Simulation summary

At the RPA@r²SCAN level, ScInGa2N4 [P4/mmm] shows a formation energy per atom of -0.45 eV/atom.
At the PET-OMat-S (machine-learned potential) level, ordered Mg1.5Zn0.5GaPN4 [P1] shows a formation energy per atom of -0.76 eV/atom.